DFT results

* a-InGaZnO4 at a low density of 5.53 g/cm³, O atom (bonded to 1 In, 1 Ga and 1 Zn; to 1 In, 1 Ga and 2 Zn without the defect; 2.23 Å from the defect) at an O vacancy holding one H (charge -1; as H on metal; the missing O was bonded to 3 In and 1 Ga; nearest metals Zn at 1.4 Å, In at 1.8 Å, In at 2.3 Å, Ga at 3.0 Å and Ga at 3.5 Å): r2SCAN (remark: such values missed their lab check; a learned potential made the glass; metals trap two of the electrons, and in HSE06 such forms are almost never as stable as charge +1; includes a lasting rearrangement of the glass) quadrupole coupling C_Q of ¹⁷O 5.67 MHz, field-gradient asymmetry η 0.67